CaYNi2As2 (space group No. 164), neutral vacant Ca site (Vac(Ca)), 24-atom cell, chemical potentials of the pure elements
functional: HSE06
remark: doubtful: it includes the strain energy of another functional's geometry
E_form: 3.96 eV

Ge2Sb4Se3Te5 (space group No. 8), I-on-Se substitution (I(Se)) (next to 3 Sb), 1 out of 9
functional: r2SCAN
computed occupied-unoccupied gap: 0.000 eV

K2NaCoN6O12 (space group Fm-3), neutral Co-on-N antisite, 44-atom cell, from the pure elements
functional: optB88-vdW
remark: doubtful: it includes the strain energy of another functional's geometry
E_form: 0.94 eV

La6Ga2NO (space group No. 225)
functional: PBEsol
density of states within about 0.4 eV of the Fermi energy: 0.603 states/eV per atom